First-principles data

With MS-B86bl, we obtain for Ba2As in I4/mmm (+3% biaxial strain in the (100) plane) a calculated band gap of 0.00 eV.

Calculations on Mo3IrCuAl3 in P3m1 with PET-OMAD-S (machine-learned potential) yield a C44 of 51.78 GPa, a Poisson's ratio νH in the Hill approximation of 0.339, an isotropic aggregate VP of 5.497 km/s, a S-wave velocity of the polycrystalline material of 2.714 km/s and a θD^el of 364.6 K.

With hybrid DFT (HSE06), we obtain for MgZn4Se2Te3 in R3m (+2% uniaxial strain along [1-100], other dimensions held) (remark: without LO-TO splitting) a highest phonon wavenumber at q = 0 (without LO–TO splitting) of 294 cm^-1.

With PET-MAD-S 1.6 (machine-learned potential), we obtain for NaAg2PoF in P4/mmm a volume of 20.8 A^3/atom.